With r²SCAN, we obtain for an As-on-Hf substitution in baddeleyite-type HfO2 (overall spin moment 0 μB when the defect charge is +1, 1 μB when it is 0) (remark: one charge is never the lowest (negative U); from an extrapolated curve; such barriers missed their lab check, and real ones can be far lower) a classical activation energy for electron capture at charge +1, from the CC diagram of 0.09 eV.
With DD-r2SCAN, we obtain for Ge on N's site in beta-Si3N4 in P63/m (on the N site with 3 Si neighbours at a mean 1.73 Å, net spin 1 μB at charge +2 and 0 μB at charge +1) (remark: one charge is never the lowest (negative U); such barriers missed their lab check, and real ones can be far lower) a hole capture barrier Eb (classical, CCD, initial charge state q = +1) of 0.00 eV and a Marcus barrier height for hole trapping at the defect with charge +1 of 0.00 eV.
With HSE06, we obtain for a Mg-on-Si substitution neighboring a vacant C site in 4H-SiC (Si_h–C_k site pair, total magnetization 1 μ_B (q = +1) and 0 μ_B (q = 0)) (remark: such barriers missed their lab check, and real ones can be far lower) a hole capture barrier Eb (classical, CCD, initial charge state q = 0) of 0.00 eV and a Marcus barrier height for hole trapping at the defect with charge 0 of 0.00 eV.
With DD-r2SCAN, we obtain for Sn on Ga's site next to a vacancy of N in wurtzite GaN in P63mc (net spin 0 μB at charge +2 and 1 μB at charge +1) (remark: from an extrapolated curve; such barriers missed their lab check, and real ones can be far lower) a classical activation energy for electron capture at charge +2, from the CC diagram of 0.06 eV.